rev-vdW-DF2 predicts that the reaction MoCl5* + Si* → MoCl4* + SiCl* on Mo(110) precovered with 10.7 Si per nm² (1.12 nm² cell) (remark: this method missed its lab check on clean surfaces' barriers; an adsorbed state may be short-lived; it may split as it lands; the saddle has no imaginary mode on a rigid slab; the barrier may be too low, as DFT didn't follow the whole path; DFT didn't follow the whole path) has an E_a relative to separately adsorbed reactants of 0.38 eV.
RPBE//rev-vdW-DF2 predicts that the reaction CH3C(CH)O* + O* → CH3C(C)O* + OH* on Ru(10-15) has an E_a relative to separately adsorbed reactants of 1.26 eV.
optB88-vdW//rev-vdW-DF2 gives the reaction Rh(acac)* + H* → Rh* + Hacac* on Rh(211) (Hacac: acetylacetone (enol), acac: acetylacetonate) (remark: the same calculation in rev-vdW-DF2 missed its lab check; the saddle is only one stage's, and another may be higher; DFT didn't follow the whole path) an E_a relative to separately adsorbed reactants of 1.07 eV.